First-principles data

| compound | space group | case | method | result |
|---|---|---|---|---|
| HfTiN | Pmn2<sub>1</sub>, #31 | biaxial ε<sub>∥</sub> = +1.2%, (010) plane | DFT-PBEsol | lattice constant a 3.156 Å; lattice constant b 5.073 Å; lattice constant c 5.129 Å; density 9.723 g/cm³; mean distance to the nearest neighbour 2.122 Å; shortest distance from Hf to its first shell of neighbours 2.192 Å |
| LiInPCl | P-6m2, #187 | - | DFT-PBE | lattice constant a 5.038 Å; lattice constant c 4.917 Å; density 2.892 g/cm³; mean distance to the nearest neighbour 2.458 Å |
| HfTiVN<sub>3</sub> | P3m1, #156 | - | DFT-r2SCAN | lattice constant a 3.067 Å; lattice constant c 7.334 Å; density 8.876 g/cm³; mean distance to the nearest neighbour 2.134 Å; shortest distance from V to its first shell of neighbours 2.102 Å; longest distance from V to its first shell of neighbours 2.139 Å |
| AgInCr<sub>4</sub>Se<sub>8</sub> | F-43m, #216 | biaxial ε<sub>∥</sub> = -2.25%, (111) plane | DFT-PBEsol | lattice constant a 10.56 Å; density 6.003 g/cm³; mean distance to the nearest neighbour 2.492 Å; shortest distance from Ag to its first shell of neighbours 2.526 Å; longest distance from Ag to its first shell of neighbours 2.534 Å; strain normal to the (111) plane 2.138 % |
| Co<sub>3</sub>Mn<sub>2</sub>S<sub>2</sub> | R-3m, #166 | biaxial ε<sub>∥</sub> = -4.5%, (0001) plane | DFT-PBEsol | lattice constant a 4.798 Å; lattice constant c 12.44 Å; density 7.047 g/cm³; mean distance to the nearest neighbour 2.213 Å; shortest distance from Mn to its first shell of neighbours 2.399 Å; longest distance from Mn to its first shell of neighbours 2.541 Å |
| Cs<sub>2</sub>CdPbBr<sub>6</sub> | P4/mmm, #123 | - | DFT-r2SCAN | lattice constant a 5.800 Å; lattice constant c 11.34 Å; density 4.635 g/cm³; mean distance to the nearest neighbour 3.039 Å; shortest distance from Cd to its first shell of neighbours 2.674 Å; longest distance from Cd to its first shell of neighbours 2.900 Å |
| ZrTiSe<sub>2</sub>Te<sub>2</sub> | P2/m, #10 | biaxial ε<sub>∥</sub> = -0.8%, (001) plane | PBE+D3(BJ) | lattice constant a 6.215 Å; lattice constant b 3.646 Å; lattice constant c 6.435 Å; density 6.292 g/cm³; mean distance to the nearest neighbour 2.657 Å; shortest distance from Se to its first shell of neighbours 2.587 Å |
| Ni3PtSi4 | Pm | - | DFT-r2SCAN | lattice constant a 5.226 Å; lattice constant b 3.414 Å; lattice constant c 5.706 Å; density 7.887 g/cm³; mean distance to the nearest neighbour 2.300 Å; β of the conventional cell 90.21 ° |
| W<sub>2</sub>Mo<sub>2</sub>Se<sub>3</sub>Te<sub>5</sub> | Pm, #6 | - | PBE+D3(BJ) | lattice constant a 6.132 Å; lattice constant b 3.396 Å; lattice constant c 13.09 Å; density 8.747 g/cm³; mean distance to the nearest neighbour 2.655 Å; β of the conventional cell 92.19 ° |
| Bi2FeAlO6 | P4/mmm | at 6 GPa | DFT-PBE | lattice constant a 3.769 Å; lattice constant c 7.624 Å; density 9.150 g/cm³; mean distance to the nearest neighbour 2.038 Å; shortest distance from Al to its first shell of neighbours 1.875 Å; longest distance from Al to its first shell of neighbours 1.884 Å |
| Pb<sub>3</sub>HfTi<sub>2</sub>O<sub>9</sub> | Cmmm, #65 | at 6 GPa | DFT-PBEsol | lattice constant a 5.575 Å; lattice constant b 16.71 Å; lattice constant c 3.969 Å; density 9.337 g/cm³; mean distance to the nearest neighbour 2.074 Å |
| ZrHf7Si8 | Pmmm | - | DFT-r2SCAN | lattice constant a 3.866 Å; lattice constant b 7.551 Å; lattice constant c 9.655 Å; density 9.223 g/cm³; mean distance to the nearest neighbour 2.700 Å |